harmonic transition-state theory on rev-vdW-DF2 run on reaction Mo((CH3)3CN)2Cl2* → Mo((CH3)3CN)2Cl* + Cl* on Mo(110) precovered with 6.8 Cl per nm², 1.75 nm² surface supercell (remark: this method missed its lab check on clean surfaces' barriers; an earlier saddle may be higher; may be too fast, as any rise to the separated fragments isn't counted) finished: log10(s_r) at 300 °C, with s_r the reactive sticking coefficient without blocking by the layer = 0.0
PBE0-D3(BJ)//ωB97X-D3(BJ) run on the gas-phase dissociative electron attachment e⁻ + Co(CO)2(NO)(PMe3) → Co(CO)2(PMe3) + NO⁻ (remark: not checked against measurements) finished: minimum energy thermochemically required for the reaction at 0 K = 1.90 eV